a free-standing (001) film of 6 cation layers cut from tetragonal (P42/nmc) HfO2 (indexed on a 3.6 × 3.6 × 5.2 Å cell, with 1 HCl taken up on each face per 25 Å² cell) was studied in r²SCAN+rVV10 (remark: not checked against measurements; the film left that phase as it relaxed, and what it became depends on the search), where its interlayer relaxation between cation layers 1 and 2 relative to the bulk (numbered from the surface, averaged over both faces) equals 1.6 %, its interlayer relaxation between cation layers 2 and 3 relative to the bulk (numbered from the surface, averaged over both faces) equals 2.4 % and its interlayer relaxation between cation layers 3 and 4 relative to the bulk (numbered from the surface, averaged over both faces) equals 2.2 %.